{"compound": "orthorhombic LaErSc2O6", "space_group": "Pmc2_1, #26", "system": "(010) surface", "method": "r2SCAN", "E_surf [J m-2]": 1.34}
{"compound": "rhombohedral MnAl3Sb3Se", "space_group": "R3m, #160", "system": "wavelength: 248", "method": "HSE06", "248 nm refractive index calculated with the HSE06 hybrid functional": 2.60, "birefringence at 248 nm from the HSE06 band structure": 0.320}
{"compound": "tetragonal Zr8N7", "space_group": "P4/mmm, #123", "system": "(100) surface", "method": "r2SCAN", "E_surf [J m-2]": 1.60}
{"compound": "CuMgVO4(OH)", "space_group": "P212121", "method": "r2SCAN", "magnetic moment [μB per atom]": 0.00}
{"compound": "rhombohedral NaSc3S4", "space_group": "R-3m, #166", "system": "(01-15) surface", "method": "PBEsol", "E_surf [J m-2]": 0.67}
{"compound": "rhombohedral KPaO3", "space_group": "R-3c, #167", "system": "(12-32) surface", "method": "r2SCAN", "E_surf [J m-2]": 1.14}
{"compound": "NaCuAl2Te4", "space_group": "I-4", "method": "r2SCAN", "magnetic moment [μB per atom]": 0.00}
{"compound": "InAl2Sb3", "space_group": "P3m1", "system": "(01-13) surface", "method": "r2SCAN+rVV10", "remark": "may be polar", "E_surf [J m-2]": 0.74}
{"compound": "orthorhombic KBa3O2", "space_group": "Pmmn, #59", "system": "(011) surface", "method": "r2SCAN", "E_surf [J m-2]": 0.22}
{"compound": "orthorhombic WRe8C", "space_group": "Pmn2_1, #31", "method": "r2SCAN", "reflectance at a wavelength of 58.4 nm from time-dependent density functional theory [%]": 48.1, "reflectance at a wavelength of 30.4 nm from time-dependent density functional theory [%]": 0.28, "1/α at 58.4 nm (TDDFT) [nm]": 4.2, "1/α at 30.4 nm (TDDFT) [nm]": 31.8}
{"compound": "Rb4O", "space_group": "I4/mmm", "system": "(213) surface", "method": "r2SCAN+rVV10", "E_surf [J m-2]": 0.16}
{"compound": "rhombohedral ZrNb3O6", "space_group": "R-3, #148", "method": "r2SCAN", "magnetic moment [μB per atom]": 0.00}
{"compound": "GeSe", "space_group": "Cmcm", "method": "r2SCAN+rVV10", "crystal density [g/cm3]": 4.79, "E_compound − E_competing phases [meV per atom]": 30, "cohesive energy E_c [eV atom⁻¹]": 3.59, "Fermi-level density of states [per eV per atom]": 0.07, "observed": "GeSe (Pnma): cohesive energy 642 kJ/mol (heats of formation); GeSe (orthorhombic, Pnma): density 5.6 g/cm³ (298 K)"}
{"compound": "monoclinic TeO2", "space_group": "P2_1/c, #14", "method": "HSE06+D3", "magnetic moment [μB per atom]": 0.00}
{"compound": "monoclinic Cd2InBi5", "space_group": "Cm, #8", "system": "gap: HSE06", "method": "an index that was given by hand", "remark": "with an index that was given by hand", "two-pitch best-focus delta of the mask [nm]": 7.5, "film thickness required to reach an optical density of 3 at 193 nm [nm]": 56, "image contrast of the mask's dense lines [%]": 94.9, "real part of the film's complex refractive index at 193 nm": 1.60, "imaginary refractive index k of the film at 193 nm": 1.93}
{"compound": "monoclinic BaLa4Si3O13", "space_group": "P2_1/m, #11", "method": "DD-r2SCANH with spin-orbit coupling", "smallest vertical gap relative to the band gap E_g, both from DD-r2SCANH [eV]": 0.00}
{"compound": "rhombohedral Cu3Rh4O8", "space_group": "R-3m, #166", "method": "r2SCAN", "heat of formation [eV atom⁻¹]": -0.78}
{"compound": "rhombohedral MgAl2TiO6", "space_group": "R3, #146", "method": "r2SCAN+U, at 300 K with vibrations", "r2SCAN+U volume at 300 K including vibrational effects [Å^3/atom]": 9.43}
{"compound": "Hf6NbN8", "space_group": "Fm-3m", "method": "r2SCAN", "heat of formation [eV atom⁻¹]": -1.81}
{"compound": "hexagonal Sc2O2S", "space_group": "P6_3/mmc, #194", "system": "temperature: 300, grain: 20", "method": "HSE06", "BTE-calculated κ_latt in the direction of easiest heat flow at 300 K (DFT-HSE06) [W m⁻¹ K⁻¹]": 16.32, "HSE06-BTE average κ_lat at 300 K with no isotope scattering [W m⁻¹ K⁻¹]": 14.73, "fraction of the scattering of heat-carrying phonons arising from four-phonon (4ph) processes in an HSE06 Boltzmann transport calculation at 300 K [%]": 4.5, "mean free path above which phonons carry half of the heat at 300 K (Boltzmann transport, HSE06) [nm]": 18.8, "a-axis lattice thermal conductivity at 300 K (BTE, HSE06) [W m⁻¹ K⁻¹]": 16.32, "HSE06 phonon thermal conductivity in the b direction at 300 K from Boltzmann transport theory [W m⁻¹ K⁻¹]": 16.32}
{"compound": "orthorhombic PtGe3O8", "space_group": "Cmmm, #65", "system": "temperature: 300", "method": "Boltzmann equation in PET-MAD, on a structure that the potential relaxed and DFT didn't", "wave-like tunneling fraction of κ_L at 300 K from the Boltzmann transport equation with a machine learning potential [%]": 0.99, "relative contribution of four-phonon processes to the scattering of heat-carrying modes at 300 K, from the Boltzmann transport equation with a machine-learned potential [%]": 3.9, "phonon mean free path at 50% cumulative lattice thermal conductivity at 300 K (BTE, machine-learning potential) [nm]": 72.8, "BTE-calculated a-axis lattice thermal conductivity κ_L at T = 300 K using a machine learning potential (MLP) [W m⁻¹ K⁻¹]": 26.22, "MLIP-based phonon thermal conductivity in the b direction at 300 K from Boltzmann transport theory [W m⁻¹ K⁻¹]": 27.98, "κ_ph ∥ c (300 K, BTE, ML potential) [W m⁻¹ K⁻¹]": 44.67}
{"compound": "Rh2WO6", "space_group": "P42/mnm", "method": "r2SCAN+U", "high-frequency dielectric constant": 10.44, "lowest optical phonon frequency [cm⁻¹]": 94, "highest zone-centre vibrational frequency including the LO shift [cm⁻¹]": 829, "highest principal index of refraction": 3.36, "maximum principal value of the tungsten Born effective charge tensor [e]": 9.81}
{"compound": "orthorhombic CoBeB", "space_group": "Cmcm, #63", "method": "PBEsol", "heat of formation [eV atom⁻¹]": -0.34}
{"compound": "monoclinic ordered GaTiTa0.75Nb0.25O6", "space_group": "Pm, #6", "method": "Meep, on r2SCAN with the gap of HSE06", "wire-grid PER at 193 nm [dB]": 41.0, "wire-grid polarizer transmittance at 193 nm [%]": 27}